Computed values

We ran r2SCAN meta-GGA on NaTb(SO4)2·H2O (No. 152) and found that its hole effective mass mh* in the (001) plane is 6.8 mₑ.
When Ag3KTe2 (No. 12) is calculated with r2SCAN+rVV10, the hole eff. mass (b direction) is 0.20 mₑ, the effective mass of holes at 6° to the ab-plane normal is 2.0 mₑ and the mh* (6° from a) is 4.9 mₑ.
We ran r2SCAN+rVV10 on C8H10N16O5 (No. 15) and found that its m*h,a is 5.1 mₑ and its hole eff. mass (b direction) is 19 mₑ.
We ran r2SCAN+U on SnIn2NiO6 (No. 146) and found that its hole effective mass mh* in the (001) plane is 6.8 mₑ and its mh* (∥ c) is 21 mₑ.
When Li3FeCO7P (No. 11) is calculated with r2SCAN+U, the m*h,a is 3.1 mₑ.
When BiMgRaH (No. 156) is calculated with r2SCAN+rVV10, the hole effective mass mh* in the (001) plane is 0.53 mₑ and the mh* (∥ c) is 4.8 mₑ.
We ran r2SCAN+rVV10 on SnHgCl2 (No. 166) and found that its hole effective mass mh* in the (001) plane is 0.61 mₑ and its mh* (∥ c) is 0.82 mₑ.
When K2PtP2O8 (No. 147) is calculated with r2SCAN meta-GGA, the hole effective mass mh* in the (001) plane is 8.1 mₑ and the mh* (∥ c) is 36 mₑ.
When MnHgTl2Br6 (No. 2) is calculated with r2SCAN+U+rVV10, the [110] hole mass is 0.41 mₑ and the hole mass mh at 2 degrees from [101] is 0.63 mₑ.
When ordered Ba0.75Ca0.25Se (No. 123) is calculated with r2SCAN+rVV10, the hole effective mass mh* in the (001) plane is 0.82 mₑ and the mh* (∥ c) is 0.85 mₑ.
We ran r2SCAN+rVV10 on C5H4NI (No. 43) and found that its mh* (∥ c) is 0.63 mₑ, its m*h,a is 6.9 mₑ and its hole eff. mass (b direction) is 9.3 mₑ.
We ran r2SCAN meta-GGA on FePSe (No. 14) and found that its hole eff. mass (b direction) is 2.2 mₑ, its mh* (2° from a) is 3.5 mₑ and its effective mass of holes at 2° to the ab-plane normal is 10 mₑ.
When RbSbClF3 (No. 2) is calculated with r2SCAN meta-GGA, the mh* (12° from b) is 3.3 mₑ, the mh* (23° from a*) is 7.7 mₑ and the effective mass of holes at 4° to the ab-plane normal is 17 mₑ.
We ran r2SCAN+rVV10 on Tc12NaBr25 (No. 2) and found that its mh* (2° from a) is 1.4 mₑ and its mh* (5° from b) is 33 mₑ.
When CaAtF (No. 129) is calculated with r2SCAN+rVV10, the hole effective mass mh* in the (001) plane is 0.45 mₑ.
When Sn2LiBrCl4 (No. 12) is calculated with r2SCAN+rVV10, the hole eff. mass (b direction) is 0.91 mₑ, the mh* (10° from a*) is 1.3 mₑ and the hole mass 10° off the c-axis is 8.3 mₑ.